formula; space group; system; experimental value; method; remark; result
orthorhombic Cr2Nb2RuN5; Imm2, orthorhombic; -; -; HSE12; -; maximum local spin moment 2.464 μ_B
rhombohedral FeAlO3; R3c, rhombohedral; -; -; GAM; not the ground state; maximum local spin moment 4.024 μ_B
monoclinic SnMnS3; P21/m, monoclinic; spins alternating (010) planes; -; optB88-vdW; -; maximum local spin moment 3.676 μ_B
Ag2CoGeSe4; Pmn21; spins 90° spiral; -; r2SCAN meta-GGA; -; "maximum local spin moment 2.333 μ_B; energy relative to the state initialized with parallel spins -6.450 meV per Co atom"
AgNiI4; C2; -; -; HLE16; -; maximum local spin moment 1.189 μ_B
rhombohedral MnCdTe2; R3m, rhombohedral; -; -; GGA-PBEsol; not the ground state; maximum local spin moment 4.260 μ_B
monoclinic V3Pb2O8; C2/m, monoclinic; on the lattice of Pb2Ti3O8; -; r2SCAN meta-GGA; -; maximum local spin moment 1.067 μ_B
monoclinic Mn3AsCl2Br; Pm, monoclinic; -0.5% biaxial strain in the (010) plane; -; HSE06 hybrid DFT; -; maximum local spin moment 4.545 μ_B
triclinic FeGe2F6; P-1, triclinic; -; -; rev-vdW-DF2; -; maximum local spin moment 3.646 μ_B
tetragonal MnCu2SiSe4; I-42m, tetragonal; -; -; GGA-PBEsol; -; "maximum local spin moment 4.032 μ_B; harmonic mean of the directional hole effective masses 0.288 m_0"
LiCoFeO3; C2; -; -; r2SCAN meta-GGA; -; maximum local spin moment 4.016 μ_B
orthorhombic MnCd3S3Se; Amm2, orthorhombic; +1% biaxial strain in the (001) plane; -; MS1; -; maximum local spin moment 4.424 μ_B
trigonal VCrRbCl6; P-31c, trigonal; +1% biaxial strain in the (0001) plane; -; GGA-PBEsol; -; "maximum local spin moment 2.936 μ_B; strain energy Es 0.898 meV per atom; mean biaxial stress (tension positive) 0.543 GPa"
rhombohedral nickel monoxide; R-3m, rhombohedral; -; ordered moment = 2 μB (rhombohedral, for Ni, neutron diffraction); RS-DDH; -; maximum local spin moment 1.583 μ_B
monoclinic PtMnO4; C2/m, monoclinic; -; -; mBJ; -; maximum local spin moment 2.574 μ_B
monoclinic CuGeF4; C2/c, monoclinic; at 6 GPa; -; HSE06 hybrid DFT; -; maximum local spin moment 0.824 μ_B
Mn2As2O7; C2/m; spins ferromagnetic; -; PBEsol+U; -; maximum local spin moment 4.213 μ_B
monoclinic H4MnO2Cl2; C2/m, monoclinic; -; -; HSE06 hybrid DFT; not the ground state; maximum local spin moment 4.592 μ_B
orthorhombic chromium thiochloride; Pmmn, orthorhombic; +1% biaxial strain in the (001) plane; -; HSEsol; -; maximum local spin moment 3.031 μ_B
Cu4CoSi2S7; C2; -; -; PBE0-1/3; not the ground state; maximum local spin moment 2.636 μ_B
Ag2FeCuP2O8; P-4; -; -; PBEsol+U; -; maximum local spin moment 3.746 μ_B
cubic AlCr4CuSe8; F-43m, cubic; -1% uniaxial strain along [110]; -; GGA-PBEsol; -; "maximum local spin moment 2.752 μ_B; strain energy Es 0.617 meV per atom; applied uniaxial stress (σ > 0 for tension) -0.923 GPa"
monoclinic TiScNa2O4; P2/m, monoclinic; +2.4% biaxial strain in the (001) plane, other dimensions held; -; TASK; -; maximum local spin moment 0.912 μ_B
rhombohedral GdOH; R-3m, rhombohedral; +3% biaxial strain in the (0001) plane; -; WC; -; maximum local spin moment 6.888 μ_B